First-principles data

formula & theory & remark & upper bound on log10 k_HPL at 100 °C (k in cm³/molecule/s) & upper bound on log10 k_HPL at 200 °C (k in cm³/molecule/s) & upper bound on log10 k_HPL at 300 °C (k in cm³/molecule/s) & upper bound on log10 k_HPL at 400 °C (k in cm³/molecule/s) \\
\hline
the gas-phase abstraction Ru(CH3)Cp(CO)2 + Cl → Ru(CH2)Cp(CO)2 + HCl & collision theory for hard spheres 5 Å across & not checked against measurements; no saddle was found, and the real rate may be far lower & -9.4 & -9.3 & -9.3 & -9.3 \\
oxidative addition reaction Ru(PF3)4 + H2 → RuH2(PF3)4 in the gas phase & collision theory for hard spheres 5 Å across & not checked against measurements; no saddle was found, and the real rate may be far lower; may be far slower at low pressure & -8.8 & -8.8 & -8.7 & -8.7 \\